chlorinated α-Al2O3(0001) surface holding 5.1 bridging OH and 5.1 terminal Cl per nm², surface Al atom (bonded to 3 O, and to N of the adsorbate; 2.2 Å below the adsorbate-free surface's top heavy atom) beside the adsorbed product of the step O-H* + Zr(NMe2)4 → O-Zr(NMe2)3* + HNMe2, surface concentration Γ = 0.73 nm⁻² | HSE06 ΔSCF on r2SCAN+rVV10 geometries (remark: its lab check passed, but had no case like this; its calibration, in a metal, may not carry over; the product may have lower forms) | E_B(Al 2p3/2) (adsorbate-free surface E_vac = 0, calibrated to one experimental line): 81.05 eV
Si(100)-(2×1), with one F on each dimer atom, Al atom (bonded to 3 C, and to F of the surface) of intact adsorbed AlEt3, coverage 0.85 per nm² | PBEsol ΔSCF on r2SCAN+rVV10 geometries (remark: its lab check passed, but had no case like this; its calibration, in a metal, may not carry over; at best metastable, as a reacted form is lower) | E_B(Al 2p3/2) (adsorbate-free surface E_vac = 0, calibrated to one experimental line): 77.71 eV
AlN(0001), with three F for every four top Al atoms, surface Al atom (bonded to F and 3 N; 1.7 Å below the adsorbate-free surface's top heavy atom; one of 5 alike) beside intact adsorbed SiH2Cl2, coverage 1.00 per nm² | PBEsol ΔSCF on r2SCAN+rVV10 geometries (remark: its lab check passed, but had no case like this; the slab has an unscreened polarization field; the slab's own field lowers the top's lines by roughly 0.55 eV against the substrate's; its calibration, in a metal, may not carry over; at best metastable, as a reacted form is lower; a bond of the surface opens) | E_B(Al 2p3/2) (adsorbate-free surface E_vac = 0, calibrated to one experimental line): 79.50 eV
Al(111) (clean surface), surface Al atom (bonded to 9 Al, and to C of the adsorbate; 0.3 Å above the adsorbate-free surface's top heavy atom) beside intact adsorbed hexafluorobutadiene, surface concentration Γ = 0.91 nm⁻² | r2SCAN ΔSCF on r2SCAN+rVV10 geometries (remark: its lab check passed, but had no case like this; at best metastable, as a reacted form is lower) | Al 2p3/2 core-level binding energy (CLBE, Fermi-level reference, aligned to one measured peak): 72.54 eV | Al 2p3/2 binding energy shift relative to the substrate peak: -0.11 eV | initial-state term of ΔE_B(Al 2p3/2) relative to the substrate line: -0.18 eV | Al 2p3/2 final-state shift vs. the substrate line: 0.07 eV